* MoRh<sub>2</sub> (Cmcm, No. 63), neutral rhodium-on-molybdenum antisite (Rh<sub>Mo</sub>), Rh-rich environment, 36 atoms per supercell: SevenNet-0 (machine-learned potential) defect formation enthalpy ΔH<sub>f</sub> -0.15 eV
* Na2H2Ni3P2O10 (P-1), As substituting for O (site 3 of 4), 1 in 20: PBEsol+DMFT largest screened d-shell local moment in the paramagnetic phase 1.881 μ_B, instantaneous d-shell moment (maximum over sites) 1.912 μ_B